Calculated properties

- α-cristobalite SiO2(101) with 4.9 single silanols per nm², band of the C-H stretch of CH2 bonded to C and N (the 3rd highest in wavenumber of 3 such; 2 modes per cell) at the reacting site after the step O-H* + SiMe3(NC4H8) → O-SiMe2(NC4H8)* + CH4, 1.6 nm² cell: PBEsol (remark: the product may have lower forms) mean length of the stretching bonds 1.111 Å